DFT results

According to PBEsol ΔSCF on r2SCAN+rVV10 geometries, a surface In atom (bonded to 5 O, and to O of the adsorbate; 1.4 Å below the adsorbate-free surface's top heavy atom; one of 2 alike) beside the adsorbed product of the step OH* + EtOH → OEt* + H2O on hydroxylated cubic bixbyite In₂O₃(111) (3.4 bridging OH/nm²) (coverage 0.56 × 10¹⁴ cm⁻²) (remark: the product may have lower forms) has an In 3d5/2 BE shift from the substrate signal of 0.16 eV.